Calculated properties

Compound, Symmetry, System, Theory, Remark, Result
Sn2Re2S7Se, "P3m1, #156", -, rVV10, -, density of states within about 0.4 eV of the Fermi level 0.359 states/eV per atom
Si11C, "Cm, #8", -, r²SCAN, -, density of states within about 0.4 eV of the Fermi level 0.057 states/eV per atom
CuAl2-type CrSb2, -, NSP calculation, GGA-PBEsol, -, density of states within about 0.4 eV of the Fermi level 1.101 states/eV per atom; energy relative to the ferromagnetic start 145.9 meV per Cr atom
LaSi2, P4332, -, r²SCAN, -, density of states within about 0.4 eV of the Fermi level 0.681 states/eV per atom
TiMoN2, P3m1, "-4.5% biaxial strain in the (10-10) plane, other dimensions held", GGA-PBEsol, -, "density of states within about 0.4 eV of the Fermi level 0.378 states/eV per atom; energy relative to the unstrained cell 118.5 meV/atom; mean in-plane stress, positive in tension -47.62 GPa"
CdNiFe4O8, "R3m, #160", lattice fixed to that of MgNiFe4O8, GGA-PBEsol, "doubtful: the cells may be in different spin or electronic states, so their differences needn't come from the stated change", density of states within about 0.4 eV of the Fermi level 0.616 states/eV per atom; spin polarisation near the Fermi level -90.83 %; largest spin moment on one atom 3.331 μB
Th3Tl5, Cmcm, +0.5% biaxial strain in the (001) plane, r²SCAN, -, "density of states within about 0.4 eV of the Fermi level 0.553 states/eV per atom; energy relative to the unstrained cell 0.531 meV/atom; mean in-plane stress, positive in tension 0.620 GPa"
ZrSi5Ge5C, "Cm, #8", -, GGA-PBEsol, -, density of states within about 0.4 eV of the Fermi level 0.132 states/eV per atom